Calculated properties

ThIBr in R3m, #160 by r2SCAN+D4 -> magnetization M 0.00 μB/atom
ZrVW in Amm2 by GGA-PBE -> magnetization M 0.00 μB/atom
Cs2KBiF6 in Fm-3m by HSE -> magnetization M 0.00 μB/atom
BaCdO2 in Pnma, #62 by r²SCAN -> magnetization M 0.00 μB/atom